According to r²SCAN+D3(BJ), aluminum monotelluride (P6₃/mmc, no. 194) has a mean atomic volume of 25 Å3/atom.
According to DFT (LDA), silicon monosulfide (Cmc2₁, no. 36) has a mean atomic volume of 21 Å3/atom.
At the DFT-HSE06 level, Au6 Ca1 Pd1 (I4/mmm, no. 139) shows a mean atomic volume of 18 Å3/atom.
According to DFT-r2SCAN, Lu6 S12 Te1 (R3̄, no. 148) has a mean atomic volume of 23 Å3/atom.